Simulation summary

| Compound | Space group | Case | Theory | Remark | Result |
|---|---|---|---|---|---|
| hafnium rhodium silicide (HfRhSi) | Pnma, orthorhombic | r2SCAN-optimized geometry with lattice parameters b < a < c | DFT (PBEsol) | - | ballistic conductance per unit area across the (111) plane 0.461 ×10¹⁵ S/m² |
| MnP-type PdSi | Pnma | r2SCAN structure, axes b < a < c | DFT (PBEsol) | - | ballistic conductance per unit area across the (001) plane 0.460 ×10¹⁵ S/m²; ballistic conductance per unit area across the (100) plane 0.601 ×10¹⁵ S/m²; ballistic conductance per unit area across the (010) plane 0.497 ×10¹⁵ S/m²; ballistic conductance per unit area across the (110) plane 0.544 ×10¹⁵ S/m²; ballistic conductance per unit area across the (101) plane 0.574 ×10¹⁵ S/m²; ballistic conductance per unit area across the (011) plane 0.501 ×10¹⁵ S/m² |
| Sc3P2 | Pnma | r2SCAN structure, axes b < a < c | r2SCAN meta-GGA | - | ballistic conductance per unit area across the (001) plane 0.153 ×10¹⁵ S/m²; ballistic conductance per unit area across the (100) plane 0.164 ×10¹⁵ S/m²; ballistic conductance per unit area across the (010) plane 0.357 ×10¹⁵ S/m²; ballistic conductance per unit area across the (110) plane 0.326 ×10¹⁵ S/m²; ballistic conductance per unit area across the (101) plane 0.171 ×10¹⁵ S/m²; ballistic conductance per unit area across the (011) plane 0.348 ×10¹⁵ S/m² |
| Heusler Ni2VAl | - | - | r²SCAN + SOC | not checked against measurements; the lattice has imaginary phonons at 295 K in one or more functionals | ballistic conductance per unit area across the (001) plane 0.641 ×10¹⁵ S/m²; ballistic conductance per unit area across the (110) plane 0.670 ×10¹⁵ S/m²; ballistic conductance per unit area across the (111) plane 0.697 ×10¹⁵ S/m²; direction-averaged specific Sharvin conductance 0.673 ×10¹⁵ S/m² |
| Y11Ni4In9 intermetallic | Cmmm, orthorhombic | crystal structure from r2SCAN, cell edges c, a, b in order of increasing length | DFT (PBEsol) | - | ballistic conductance per unit area across the (111) plane 0.375 ×10¹⁵ S/m² |
| CaGa intermetallic | Cmcm, orthorhombic | r²SCAN meta-GGA geometry, axes labelled b, c, a from longest to shortest | LAK | the lattice has imaginary phonons at 295 K in one or more functionals | ballistic conductance per unit area across the (111) plane 0.480 ×10¹⁵ S/m² |
| YMgIn intermetallic | P-62m, hexagonal | cell and coordinates from the r²SCAN meta-GGA | r2SCAN meta-GGA | - | ballistic conductance per unit area across the (0001) plane 0.124 ×10¹⁵ S/m²; ballistic conductance per unit area across the (10-10) plane 0.0634 ×10¹⁵ S/m²; ballistic conductance per unit area across the (11-20) plane 0.0618 ×10¹⁵ S/m²; ballistic conductance per unit area across the (10-11) plane 0.109 ×10¹⁵ S/m² |
| barium nickel silicide (BaNi2Si2) | Cmcm, orthorhombic | r2SCAN-optimized geometry with lattice parameters b < a < c | LAK | - | ballistic conductance per unit area across the (001) plane 0.276 ×10¹⁵ S/m²; ballistic conductance per unit area across the (100) plane 0.263 ×10¹⁵ S/m²; ballistic conductance per unit area across the (010) plane 0.284 ×10¹⁵ S/m²; ballistic conductance per unit area across the (110) plane 0.276 ×10¹⁵ S/m²; ballistic conductance per unit area across the (101) plane 0.286 ×10¹⁵ S/m²; ballistic conductance per unit area across the (011) plane 0.311 ×10¹⁵ S/m² |
| TiCr2 | Fd-3m | - | RPBE | not checked against measurements | ballistic conductance per unit area across the (001) plane 0.554 ×10¹⁵ S/m²; ballistic conductance per unit area across the (110) plane 0.564 ×10¹⁵ S/m²; ballistic conductance per unit area across the (111) plane 0.561 ×10¹⁵ S/m²; direction-averaged specific Sharvin conductance 0.564 ×10¹⁵ S/m² |
| β1-NiZn | - | - | r2SCAN meta-GGA | not checked against measurements | ballistic conductance per unit area across the (001) plane 1.05 ×10¹⁵ S/m²; ballistic conductance per unit area across the (100) plane 0.683 ×10¹⁵ S/m²; ballistic conductance per unit area across the (110) plane 0.593 ×10¹⁵ S/m²; ballistic conductance per unit area across the (101) plane 0.782 ×10¹⁵ S/m²; ballistic conductance per unit area across the (111) plane 0.732 ×10¹⁵ S/m²; direction-averaged specific Sharvin conductance 0.765 ×10¹⁵ S/m² |
| Y5Ni2Bi intermetallic | I4/mcm, tetragonal | cell and coordinates from the r²SCAN meta-GGA | LAK | - | ballistic conductance per unit area across the (001) plane 0.239 ×10¹⁵ S/m²; ballistic conductance per unit area across the (100) plane 0.247 ×10¹⁵ S/m²; ballistic conductance per unit area across the (110) plane 0.236 ×10¹⁵ S/m²; ballistic conductance per unit area across the (101) plane 0.253 ×10¹⁵ S/m²; ballistic conductance per unit area across the (111) plane 0.243 ×10¹⁵ S/m² |
| WTe2 | Pmn21 | r2SCAN structure, axes a < b < c | HSE06 hybrid DFT | without dispersion, so weakly bound layers or chains may lie too far apart; its Fermi surface is small, so slight doping could change this greatly; this method found a gap on its coarse mesh, which may be false | ballistic conductance per unit area across the (001) plane 0.00913 ×10¹⁵ S/m²; ballistic conductance per unit area across the (100) plane 0.0286 ×10¹⁵ S/m²; ballistic conductance per unit area across the (010) plane 0.0257 ×10¹⁵ S/m²; ballistic conductance per unit area across the (110) plane 0.0279 ×10¹⁵ S/m²; ballistic conductance per unit area across the (101) plane 0.0280 ×10¹⁵ S/m²; ballistic conductance per unit area across the (011) plane 0.0240 ×10¹⁵ S/m² |
| lithium barium magnesium silicide (Li2BaMg2Si2) | R-3m, rhombohedral | cell and coordinates from the r²SCAN meta-GGA | r²SCAN + SOC | its Fermi surface is small, so slight doping could change this greatly; it has a gap, or nearly one, in some functional, so may be no metal | ballistic conductance per unit area across the (0001) plane 0.0253 ×10¹⁵ S/m²; ballistic conductance per unit area across the (10-10) plane 0.0266 ×10¹⁵ S/m²; ballistic conductance per unit area across the (11-20) plane 0.0266 ×10¹⁵ S/m²; ballistic conductance per unit area across the (10-11) plane 0.0265 ×10¹⁵ S/m² |
| vanadium gallium carbide (V2GaC) | P6_3/mmc, hexagonal | cell and coordinates from the r²SCAN meta-GGA | r2SCAN meta-GGA | - | ballistic conductance per unit area across the (0001) plane 0.441 ×10¹⁵ S/m²; ballistic conductance per unit area across the (10-10) plane 0.700 ×10¹⁵ S/m²; ballistic conductance per unit area across the (11-20) plane 0.697 ×10¹⁵ S/m²; ballistic conductance per unit area across the (10-11) plane 0.698 ×10¹⁵ S/m² |
| MgGa2 intermetallic | Pbam, orthorhombic | crystal structure from r2SCAN, cell edges c, a, b in order of increasing length | HSE06 hybrid DFT | - | ballistic conductance per unit area across the (111) plane 0.510 ×10¹⁵ S/m² |
| antiperovskite Sc3SnC | - | cell and coordinates from the r²SCAN meta-GGA | DFT (PBEsol) | - | ballistic conductance per unit area across the (001) plane 0.404 ×10¹⁵ S/m²; ballistic conductance per unit area across the (110) plane 0.364 ×10¹⁵ S/m²; ballistic conductance per unit area across the (111) plane 0.364 ×10¹⁵ S/m² |